- gas-phase abstraction Cu(P(CH3)3)(acac) + Cl → Cu(P(CH2)(CH3)2)(acac) + HCl, acac: acetylacetonate: ωB97X-D3(BJ) Hirshfeld charge on the Cu in the first product 0.46 e, Cl-H distance (new bond in the second product) 1.28 Å, Cl-H Mayer bond order (new bond in the second product) 0.99, Hirshfeld charge on the Cl in the second product -0.13 e